DFT results

formula  symmetry  theory  result
potassium tetrachlorocobaltate  P21/m, monoclinic  r2SCAN+U+rVV10  maximum spin moment within an atomic sphere 2.57 μ_B
Ag3NiBr8  C2/m, monoclinic  r2SCAN+U+rVV10  maximum spin moment within an atomic sphere 1.64 μ_B
Ce5C6Br3  C2/m, monoclinic  r2SCAN  maximum spin moment within an atomic sphere 0.87 μ_B
AlCrMoO6  P42nm  r2SCAN+U  maximum spin moment within an atomic sphere 2.36 μ_B; mean spin splitting ⟨ΔEs⟩ of the filled bands (topmost 1 eV) 0.074 eV; average spin splitting within 1 eV above the conduction band minimum 0.054 eV; altermagnetic stabilisation energy, min E_other − min EAM 0.0 meV per magnetic atom
Mg2FeWO6  P21/c, monoclinic  r2SCAN+U  maximum spin moment within an atomic sphere 3.36 μ_B; altermagnetic stabilisation energy, min E_other − min EAM -4.1 meV per magnetic atom
Ba2FeO3Br  P4/nmm, tetragonal  r2SCAN+U+rVV10  maximum spin moment within an atomic sphere 3.75 μ_B
Mg3Zr  Pm-3m  r2SCAN  maximum spin moment within an atomic sphere 0.91 μ_B
SrMnPoO6  P312, trigonal  r2SCAN  maximum spin moment within an atomic sphere 2.46 μ_B
Rb2TlPuO6  I4/mmm, tetragonal  r2SCAN  maximum spin moment within an atomic sphere 1.05 μ_B
Rb3Ce2MgSe6  C2/m  r2SCAN+rVV10  maximum spin moment within an atomic sphere 0.59 μ_B
Zr2Ti3In3  Immm, orthorhombic  r2SCAN  maximum spin moment within an atomic sphere 1.12 μ_B
Pb2MnSbO8  C2/m, monoclinic  r2SCAN  maximum spin moment within an atomic sphere 3.26 μ_B
CuMnIrO6  P-1  r2SCAN+U  maximum spin moment within an atomic sphere 2.55 μ_B; altermagnetic stabilisation energy, min E_other − min EAM -24 meV per magnetic atom
YFeSi  P-62m, hexagonal  r2SCAN  maximum spin moment within an atomic sphere 2.86 μ_B
MoCrFe  Imma, orthorhombic  r2SCAN  maximum spin moment within an atomic sphere 2.11 μ_B; altermagnetic stabilisation energy, min E_other − min EAM -16 meV per magnetic atom
CuMgO2  Cmme, orthorhombic  r2SCAN  maximum spin moment within an atomic sphere 0.55 μ_B; altermagnetic stabilisation energy, min E_other − min EAM -36 meV per magnetic atom